compound & space group & functional & result \\
\hline
monoclinic MnHg7O2 & C2/m & r2SCAN & density 12.07 g/cm³; cohesive energy 1.77 eV/atom; states at Fermi level 0.28 per eV per atom \\
tetragonal Sr2VSi2O8 & P4bm & r²SCAN+U & volume 13.5 Å³ per atom \\
monoclinic BiCdO2F & P21/m & r2SCAN & density 7.58 g/cm³; energy above competing phases 21 meV/atom; cohesive energy 3.63 eV/atom \\
tetragonal CsAlTe2 & I-42d & HSEsol & formation energy -0.91 eV per atom \\
trigonal MoCrReB6 & P3m1 & r2SCAN & density 8.50 g/cm³; energy above competing phases 17 meV/atom; cohesive energy 6.38 eV/atom; states at Fermi level 0.28 per eV per atom \\
rhombohedral Pb2TiSnO6 & R3m & HSE06 & net magnetic moment 0.00 μB per atom \\
triclinic Lu3YTeSe5 & P1 & optB86b-vdW & formation energy -1.77 eV per atom \\
Cu2WTe4 & I-42m & PBE & volume 30.2 Å³ per atom \\